Computed values

LaPr<sub>3</sub>PdCu<sub>3</sub> (Pmm2) | DFT-r2SCAN (remark: 4f moments left out) | net moment 0.00 μB/atom
Mg<sub>3</sub>Ru<sub>2</sub>O<sub>9</sub> (P-1) | DFT-r2SCAN | net moment 0.00 μB/atom